NiAlTeO6 [P42nm] by r²SCAN+U -> hole mass (in the ab plane) 1.6 m_e, hole mass (along c) 3.9 m_e
Li2YAcTe4 [P2/m] by r²SCAN+rVV10 -> hole mass (at 2° from the normal to the bc plane) 0.29 m_e, hole mass (at 2° from c) 1.4 m_e, hole mass (along b) 1.7 m_e
ZnS [P3m1] by DFT (r2SCAN) -> hole mass (in the ab plane) 1.1 m_e, hole mass (along c) 2.6 m_e; vs measured: ZnS (wurtzite, P63mc): hole mass = 0.48 m_e (in the basal plane, A valence band), hole mass = 1.4 m_e (along c, top valence band (Γ9), approximate)
CsCd2VCl8 [P-1] by r²SCAN+U+rVV10 -> hole mass (at 11° from [11−1]) 9.5 m_e, hole mass (at 21° from the normal to the bc plane) 20 m_e
CaZn2P2 [P-3m1] by DFT (r2SCAN) -> hole mass (in the ab plane) 0.31 m_e, hole mass (along c) 0.66 m_e
BaWN3 [P1] by DFT (r2SCAN) -> hole mass (at 14° from a) 0.80 m_e, hole mass (at 14° from the normal to the ab plane) 1.2 m_e, hole mass (at 2° from the normal to the ac plane) 12 m_e
Tl3LaSm2S6 [C2/m] by r²SCAN+rVV10 -> hole mass (normal to the ab plane) 0.24 m_e, hole mass (along a) 0.56 m_e, hole mass (along b) 0.56 m_e
MgGeS3 [P21/c] by r²SCAN+rVV10 -> hole mass (along c) 0.65 m_e, hole mass (along b) 2.0 m_e, hole mass (normal to the bc plane) 26 m_e
VPO4 (vanadium(III) phosphate) [P63mc] by r²SCAN+U -> hole mass (in the ab plane) 3.5 m_e, hole mass (along c) 3.6 m_e
BaCu2SnSe3S [P1] by r²SCAN+rVV10 -> hole mass (at 7° from c) 0.26 m_e, hole mass (at 13° from [11−1]) 1.8 m_e, hole mass (at 10° from [1−10]) 4.2 m_e
KLiCoCl4 [P21/m] by r²SCAN+U+rVV10 -> hole mass (along b) 1.1 m_e, hole mass (normal to the bc plane) 8.0 m_e, hole mass (along c) 24 m_e
K2UO2I4 [C2/m] by r²SCAN+rVV10 -> hole mass (along b) 1.1 m_e, hole mass (at 19° from a) 1.6 m_e, hole mass (at 19° from the normal to the ab plane) 1.9 m_e
Co3OF5 [P21] by r²SCAN+U -> hole mass (along b) 13 m_e
Li2CdHfF8 [I-4] by DFT (r2SCAN) -> hole mass (in the ab plane) 25 m_e, hole mass (along c) 10 m_e
K2TiMo3O12 [R-3m] by DFT (r2SCAN) -> hole mass (in the ab plane) 2.4 m_e, hole mass (along c) 1.5 m_e
ordered Rb0.5Na0.5MgAs [P4mm] by r²SCAN+rVV10 -> hole mass (in the ab plane) 0.54 m_e, hole mass (along c) 12 m_e